Computed values

crystal  case  functional  remark  result
hydroxylated α-cristobalite SiO2(101) with 4.9 single silanols per nm²  reaction O-MoCl4* + H2S → O-MoCl3(SH)* + HCl (co-reactant's ligand exchange; following O-H* + MoCl5 → O-MoCl4* + HCl; the grafted Mo is bonded to one O of the surface), surface cell area 1.63 nm²  transition-state theory on HSE06-D3(BJ)//r²SCAN+rVV10  r2SCAN+rVV10 missed its lab check on barriers; the products lie above the transition state  log10 of the rate constant of crossing the barrier in s⁻¹ (from the adsorbed state, 300 °C) 7.2; log10 of the rate constant of crossing the barrier in s⁻¹ (from the adsorbed state, 400 °C) 8.0
otherwise H-passivated Si(110) surface  reaction GeH3C4H9(g) → GeH2C4H9* + H* (dissociative adsorption) at two bonded surface atoms (bare Si and bare Si), surface cell area 1.25 nm²  transition-state theory on HSE06-D3(BJ)//r²SCAN+rVV10 with a ωB97M-V cluster correction  r2SCAN+rVV10 missed its lab check on barriers  log10 of the rate constant of crossing the barrier in s⁻¹ (from the adsorbed state, 400 °C) 7.4; log10 of the rate constant of crossing the barrier in s⁻¹ (from the adsorbed state, 600 °C) 8.7; log10 of the rate constant of crossing the barrier in s⁻¹ (from the adsorbed state, 800 °C) 9.5; log10 of the rate constant of crossing the barrier in s⁻¹ (from the adsorbed state, 1000 °C) 10.0
(2×1) phase of H-capped Si(001)  reaction SnCl2(g) + H* → SnHCl2* (insertion in a surface bond) at a surface Ge atom next to Ge, 2.36 nm² surface cell  transition-state theory on HSE06-D3(BJ)//r²SCAN+rVV10  not checked against measurements  log10 of the rate constant of crossing the barrier in s⁻¹ (from the adsorbed state, 800 °C) 6.4; log10 of the rate constant of crossing the barrier in s⁻¹ (from the adsorbed state, 1000 °C) 7.4